Task: estimate the r²SCAN-D4//ωB97X-D3(BJ) result for gaseous SiH3(NiPr2) (name: (diisopropylamino)silane (DIPAS)) (remark: not checked against measurements).
Answer: ionization energy without geometry relaxation 7.75 eV and IE_ad 7.40 eV

Q: What does RPBE//rev-vdW-DF2 give for Al(CH3)2Cl* → Al(CH3)Cl* + CH3* on Mo(111) (remark: this method puts whole depositions too far uphill)?
A: The reaction energy with each species adsorbed separately is 0.10 eV.

Task: estimate the DFT-r2SCAN result for the hcp Ru(0001) / 12 atomic planes of O-terminated rutile RuO2(100) / hcp Ru(0001) junction (bottom → top, 12:5:12 surface cells, ε_max = 3%, close-packed rows ∥) (remark: an idealized interface; a layer is distorted or partly rebuilt; a lower structure may exist).
Answer: net charge per unit area of the bottom Ru from Bader analysis 3.5 e/nm², net charge per unit area of the RuO2 from Bader analysis -7.2 e/nm² and net sheet charge density of the upper Ru (Bader partitioning) 3.7 e/nm²

Q: What does PBE0-D3(BJ)//ωB97X-D3(BJ) give for the gas-phase ion-pair formation e⁻ + 1,3-C4F6 → CF2CFCCF2⁺ + F⁻ + e⁻ (parent molecule: hexafluoro-1,3-butadiene) (remark: not checked against measurements)?
A: The minimum energy thermochemically required for the reaction at 0 K is 9.63 eV.

Task: estimate the r²SCAN+rVV10 result for the etch step (*Ge)SiF3 + F2(g) → *GeF + SiF4(g) (F2 breaking the last Si-Ge back bond; once the site has reacted with 2 F2; Ge in place of two of the site's Si neighbours) on Si(100)-(2×1), with one F on each dimer atom (1.18 nm² cell) (remark: not checked against measurements).
Answer: net reaction energy including product desorption, relative to the separated reactants -6.81 eV

Q: What does ωB97M-V/SMD//B3LYP-D4 give for the aqueous cleavage of the Si-Si bond of Si(SiH3)F2-SiH3 (a cluster model of silicon) by HF with HCl (3 further explicit waters, etchant at 1 mol/L, its parts already together, associative path) (remark: this method missed its lab check)?
A: The electronic energy of the reactant complex relative to the isolated reactants is -42.8 kJ/mol, the E_elec rel. to isolated reactants (TS1, Si-F formation/H transfer) is -26.5 kJ/mol, the electronic energy of the intermediate (IM, adduct) relative to the separated-reactant asymptote is -37.5 kJ/mol, the electronic energy of the second transition state relative to the separated reactants (Si-Si breaks and H transfer) is 36.8 kJ/mol and the product complex (PC) electronic energy relative to infinitely separated reactants is -164.6 kJ/mol.

Q: What does ωB97M-V//ωB97X-D3(BJ) give for gaseous RhI4 (name: rhodium tetraiodide)?
A: The multiplicity of the electronic ground state is 2.

Task: estimate the RPBE//rev-vdW-DF2 result for EtCpH adsorbed on Co(0001) (EtCpH: 1-ethylcyclopentadiene) (remark: the same calculation in rev-vdW-DF2 missed its lab check).
Answer: adsorption energy (negative values indicate binding) 0.15 eV and formation energy referenced to gas-phase CH4 and H2 8.09 eV